Simulation summary

N2(ads) → 2 N(ads) on Rh(111) with 6.0 preadsorbed N atoms per nm², slab area 1.01 × 10⁻¹⁴ cm² per cell; RPBE//rev-vdW-DF2 (remark: the layer has a lower arrangement that the search missed); forward barrier Ea,fwd, referenced to the adsorbed reactant 3.36 eV; transition-state energy relative to the gas-phase reactant 3.28 eV; difference in gas-referenced transition-state energy between the covered and clean surfaces (covered − clean) 0.90 eV
reaction MoCpN* → MoN* + (Cp)* on Mo(111); r²SCAN+rVV10//rev-vdW-DF2 (remark: the same calculation in rev-vdW-DF2 missed its lab check; DFT didn't follow the whole path); forward barrier Ea,fwd, referenced to the adsorbed reactant 1.06 eV
elementary step CN_ads → C_ads + N_ads at the Si-terminated TaSi2(10-12) surface; r²SCAN+rVV10//rev-vdW-DF2 (remark: the same calculation in rev-vdW-DF2 missed its lab check; the surface itself rearranges); forward barrier Ea,fwd, referenced to the adsorbed reactant 1.02 eV
the reaction Ru(PhEt)(chd)* → Ru(PhEt)* + chd* on Ru(0001) precovered with 7.5 NH per nm², 1.59 nm² cell, PhEt: ethylbenzene, chd: 1,3-cyclohexadiene; r²SCAN+rVV10//rev-vdW-DF2 (remark: the same calculation in rev-vdW-DF2 missed its lab check on clean surfaces' barriers; DFT didn't follow the whole path); forward barrier Ea,fwd, referenced to the adsorbed reactant 2.11 eV; transition-state energy relative to the gas-phase reactant 0.89 eV
CF3C(O)2CHC(CF3)O(ads) → CHC(CF3)O(ads) + CF3C(O)O(ads) on Ir(111); RPBE//rev-vdW-DF2; forward barrier Ea,fwd, referenced to the adsorbed reactant 0.11 eV
AlH(CH3)Cl* → AlHCl* + CH3* on Al-terminated RuAl(100); optB88-vdW//rev-vdW-DF2 (remark: the same calculation in rev-vdW-DF2 missed its lab check); forward barrier Ea,fwd, referenced to the adsorbed reactant 1.22 eV; transition-state energy relative to the gas-phase reactant -1.08 eV
the reaction CH3CH2CH2* → CH3CH2CH* + H* on Al-terminated Al3Ta(110); optB88-vdW//rev-vdW-DF2 (remark: the same calculation in rev-vdW-DF2 missed its lab check); forward barrier Ea,fwd, referenced to the adsorbed reactant 1.67 eV
splitting of surface-bound CH2CH into surface-bound CH2C and one hydrogen adatom on the nickel/silicon-terminated (010) face of NiSi (b the shortest axis, c the longest); RPBE//rev-vdW-DF2 (remark: the barrier may be too low, as DFT didn't follow the whole path); forward barrier Ea,fwd, referenced to the adsorbed reactant 1.02 eV